Calculations on Sn5PoTe4 (I4/m) (carriers: electrons) with HSE06 with spin-orbit coupling where it matters, over all directions yield an average electron effective mass of 0.18 m_0.
With r2SCAN+rVV10, without spin-orbit coupling, over all directions, we obtain for RbNaNb2Se4 (P-3m1, No. 164) an average electron effective mass of 0.97 m_0.